gaseous Ni(EtCp)F⁺, doublet, cation of: (ethylcyclopentadienyl)fluoronickel / ωB97X-D3(BJ) / stockholder (Hirshfeld) charge on Ni 0.46 e / Hirshfeld charge on the EtCp ligand 0.80 e / stockholder (Hirshfeld) charge on F -0.26 e / spin population (Hirshfeld) of the nickel atom 1.23 / Hirshfeld spin population on the ethylcyclopentadienyl ligand -0.37 / spin population (Hirshfeld) of the fluorine atom 0.14
gaseous Ni(dmap)⁻, triplet, anion of: (1-dimethylamino-2-propoxo)nickel / ωB97X-D3(BJ) (remark: a ground state's spin is unsure) / stockholder (Hirshfeld) charge on Ni -0.45 e / Hirshfeld charge on the 1-dimethylamino-2-propoxo ligand -0.55 e / spin population (Hirshfeld) of the nickel atom 1.79 / Hirshfeld spin population on the 1-dimethylamino-2-propoxo ligand 0.21
gaseous NiF(OH), name: fluoro(hydroxo)nickel / ωB97X-D3(BJ) / stockholder (Hirshfeld) charge on Ni 0.53 e / stockholder (Hirshfeld) charge on F -0.33 e / net Hirshfeld charge of the hydroxide ligand -0.20 e / spin population (Hirshfeld) of the nickel atom 1.66 / spin population (Hirshfeld) of the fluorine atom 0.12 / integrated spin density on the OH ligand (Hirshfeld partitioning) 0.23
gaseous NiMe2⁺, doublet, cation of: dimethylnickel / ωB97X-D3(BJ) / stockholder (Hirshfeld) charge on Ni 0.66 e / Hirshfeld charge per methyl ligand 0.17 e / spin population (Hirshfeld) of the nickel atom 1.07 / Hirshfeld spin population of each methyl group bound to the central atom -0.04
gaseous NiOCl⁻, triplet, anion of: chlorooxonickel / ωB97X-D3(BJ) / stockholder (Hirshfeld) charge on Ni -0.01 e / stockholder (Hirshfeld) charge on O -0.55 e / stockholder (Hirshfeld) charge on Cl -0.44 e / spin population (Hirshfeld) of the nickel atom 1.29 / spin population (Hirshfeld) of the oxygen atom 0.65 / spin population (Hirshfeld) of the chlorine atom 0.06
gaseous Ni(O2CH)2, name: bis(formato)nickel / ωB97X-D3(BJ) (remark: a ground state's spin is unsure) / stockholder (Hirshfeld) charge on Ni 0.55 e / Hirshfeld charge on each formato ligand -0.27 e / spin population (Hirshfeld) of the nickel atom 1.73 / Hirshfeld spin population on each formato ligand 0.14
gaseous NiCl2(OMe2), name: dichloro(dimethyl ether)nickel / ωB97X-D3(BJ) / stockholder (Hirshfeld) charge on Ni 0.38 e / Hirshfeld charge on each Cl atom -0.28 e / Hirshfeld charge on the dimethyl ether ligand 0.19 e / spin population (Hirshfeld) of the nickel atom 1.72 / Hirshfeld spin population ρ_spin of each Cl 0.12 / Hirshfeld spin population on the dimethyl ether ligand 0.05
gaseous Ni(CO)3(PH3)⁻, doublet, in loosely held pieces, anion of: tricarbonyl(phosphine)nickel / ωB97X-D3(BJ) / stockholder (Hirshfeld) charge on Ni -0.20 e / spin population (Hirshfeld) of the nickel atom 0.10